First-principles data

formula, space group, theory, result
Na₂NpF₆, No. 150, r2SCAN+U, net moment 0.00 μB/atom
C₂₉H₃₂N₄O₄, No. 82, r2SCAN+rVV10, calculated band gap 3.33 eV
Ba₂AgAu, No. 11, r²SCAN, resistivity times mean free path along worst axis 36.9 ×10⁻¹⁶ Ω m²
PtSiBi, R-3m, r2SCAN+rVV10, interband ε2 (3 eV) 13; interband ε2 (5 eV) 6.2
Mg3Ag4Ga2, C2/m, r²SCAN, absorption of a small sphere in water (400 to 700 nm) 11 μm²/μm³; absorption of a small sphere in water (700 to 1350 nm) 3.2 μm²/μm³
YSnOSe₂, No. 129, r2SCAN+rVV10, shear modulus 28.9 GPa; Young's modulus 74.1 GPa; Poisson ratio 0.28; density 5.70 g/cm³; hydrostatic bulk modulus 50.0 GPa; universal anisotropy index 2.7
Y₂Zr₂₄O₅₁, No. 25, r²SCAN, hole mass (along a) 1.2 m_e; hole mass (along b) 1.4 m_e
KSmMgCl₆, No. 163, r2SCAN+rVV10 shifted to the HSE06 gap, refractive index at 589 nm (across c) 1.69; refractive index at 589 nm (along c) 1.66
MgSn4, I4/mmm, r²SCAN, bulk modulus 45 GPa
ScAg₂Sn, No. 59, r²SCAN, states at the Fermi level per eV per atom of its element (Sc 3d) 0.91; states at the Fermi level per eV per atom of its element (Ag 4d) 0.039; states at the Fermi level per eV per atom of its element (Sn 5s) 0.016; states at the Fermi level per eV per atom of its element (Sn 5p) 0.21
Ni₃Ir, No. 59, r²SCAN, shear modulus 81.2 GPa; Young's modulus 219 GPa; Poisson ratio 0.35; density 13.2 g/cm³; hydrostatic bulk modulus 246 GPa; universal anisotropy index 0.54
C5H5O4Cl, P-1, r2SCAN+rVV10, mean Bader basin volume (C) 7.4 Å³; mean Bader basin volume (H) 4.4 Å³; mean Bader basin volume (O) 16.8 Å³; mean Bader basin volume (Cl) 29.2 Å³